{"compound": "silicon dangling bond back-bonded to three silicon atoms near the interface of SiO2 with Si(001) (model #3)", "system": "0.8 Å into the Si from interface 2, total charge 0, reaction: Si• + HF → Si-F + H", "method": "DFT (r2SCAN)", "remark": "one path at one site in one model; not checked against measurements", "asymptotic reaction energy (separated reactants to separated products) [eV]": 0.35}
{"compound": "AlHF2_ads on platinum (111)", "method": "RPBE//rev-vdW-DF2", "remark": "the same calculation in rev-vdW-DF2 missed its lab check", "adsorbate binding energy (negative = attractive) [eV]": -0.25, "formation energy, ΔE_form, using solid Al, HF gas and H2 gas as references [eV]": -2.33}
{"compound": "bilayer of MoSiGeN4 (N-Ge-N-Mo-N-Si-N from the bottom) on WSi2N4 in AbBcBbA CaAbAaC stacking", "system": "site letters run upward, cations lowercase and anions uppercase, layers constrained to equal in-plane lattice constants", "method": "optB86b-vdW", "remark": "not checked against measurements", "energy difference from the AbBcBbA BcCaCcB stacking [meV per unit cell]": 4.88, "interlayer distance between facing atomic planes [Å]": 2.948, "change in electrostatic potential from the bottom vacuum to the top vacuum [mV]": 470.0, "interlayer shear mode frequency in the rigid-layer approximation [1/cm]": 14.9, "interlayer breathing mode of rigid layers [1/cm]": 28.6}
{"compound": "anatase-type TiO2 with a clean exposed (101) plane", "system": "ordered monolayer of the phosphonic acid C12H24F3O3P (R-PO(OH)2 → RPO3H* + H*, R = 12,12,12-trifluorododecyl, H* on a surface anion), 2.58 molecules/nm², 1 per cell", "method": "rev-vdW-DF2", "remark": "this kind of calculation missed its lab check", "film thickness from the topmost atom of the uncoated substrate to the topmost atom of the monolayer, ignoring hydrogen [Å]": 10.5}
{"compound": "V_O near the a-La2O3/a-HfO2 interface", "system": "site in the amorphous HfO2 film, 2.3 Å off interface 1, CN = 3 (Hf)", "method": "DFT (r2SCAN)", "remark": "one site in one model; the same calculation in HSE06 missed its lab check", "+1/0 trap level above the valence band edge of amorphous La2O3 [eV]": 2.92}
{"compound": "CC(O)CC(O)O_ads on iridium (100)", "method": "optB88-vdW//rev-vdW-DF2", "remark": "the same calculation in rev-vdW-DF2 missed its lab check", "reaction energy to form it from the gases CH4, H2O and H2 [eV]": 5.58}
{"compound": "α-cristobalite SiO2(101) with 4.9 single silanols per nm²", "system": "reaction Si-O-H* + AlMe3 → Si-O-AlMe2* + CH4 (next cycle's ligand exchange; following O-H* + SiCl4 → O-SiCl3* + HCl and then O-SiCl3* + H2O → O-SiCl2(OH)* + HCl and then O-SiCl2(OH)* + H2O → O-SiCl(OH)2* + HCl and then O-SiCl(OH)2* + H2O → O-Si(OH)3* + HCl; the grafted Si is bonded to one O of the surface), 1.63 nm² cell", "method": "HSE06-D3(BJ)//r²SCAN+rVV10 with a ωB97M-V cluster correction", "remark": "r2SCAN+rVV10 missed its lab check on barriers", "intrinsic activation energy (adsorbed state to transition state) [eV]": 0.63, "barrier height measured from the separated reactants [eV]": -0.55, "reverse barrier height measured from the adsorbed product state [eV]": 1.73}
{"compound": "cleavage of the Zr–O bond of Zr(OSiH3)2(OH)–OSiH3, a molecular model of zirconium silicate, by HF together with H3O⁺ in water", "system": "3 additional explicit water molecules, 1 M pre-associated etchant, alternative to the lowest pathway found, incoming group binds to the metal first", "method": "PBE0-D3(BJ)/SMD//B3LYP-D4", "remark": "this method missed its lab check; the metal has fewer neighbors than in many solids, so may react far more easily than its film; the metal may hold too few waters; ωB97M-V's barriers on metals are below measured ones; forms with a further bridge, which can be much lower, were left out", "overall free-energy barrier ΔG‡ (25 °C, largest climb from the reactants or any earlier minimum) [kJ mol⁻¹]": 36.3}
{"compound": "Langmuir–Hinshelwood step WO2Cl2* + Si(CH3)3* → WO2Cl* + SiCl(CH3)3* on W(110)", "method": "harmonic transition-state theory on r²SCAN+rVV10//rev-vdW-DF2", "remark": "the same calculation in rev-vdW-DF2 missed its lab check on barriers; an earlier saddle may be higher", "log10(k_rev/s⁻¹) at 300 °C, per site at unit coverages": 4.4}
{"compound": "Al1 Ir1", "space_group": "Pm-3m, cubic", "system": "Zr_Ir defect", "method": "DFT (r2SCAN)", "remark": "a structure wasn't relaxed in its final electronic state", "q_Bader(Zr) [e]": 0.94, "magnetic moment on the Zr atom [μB]": 0.95, "trace of the relaxation volume tensor [Å^3]": 10.3, "shortest Zr-Al interatomic distance [Å]": 2.70, "shortest Zr-Ir interatomic distance [Å]": 2.99}
{"compound": "ZrSiO4", "space_group": "I41/amd", "system": "Al on Si's site, charge 0, spin 1/2, about Cs symmetry, nucleus: Zr with 8 O at 2.10 to 2.36 Å, 2.36 Å from the atom with the most spin", "method": "r²SCAN on HSE06 geometries", "remark": "a lower, rearranged state exists", "CQ(⁹¹Zr) [MHz]": -18.4, "atomic spin population (Voronoi partitioning) [electrons]": -0.010}
{"compound": "amorphous In-Ga-Zn-O (In:Ga:Zn = 3:1:1)", "system": "Zn atom (neighbours O at 2.00, 2.02, 2.05 and 2.11 Å; H at 1.72 Å; nearest metal In at 2.81 Å; 1.72 Å from the defect) at interstitial H (charge -1; as H on metal; nearest metals Zn at 1.7 Å, In at 1.8 Å, Zn at 2.8 Å, Ga at 3.1 Å and In at 3.2 Å)", "method": "LAK ΔSCF on r²SCAN geometries", "remark": "not checked against measurements; a learned potential made the glass; usually not the lowest form at this charge; without the cell's charged background, about 0.2 eV higher per unit of positive charge", "Zn 2p core-level shift (CLS) from the mean Zn binding energy in the pristine film [eV]": 0.11}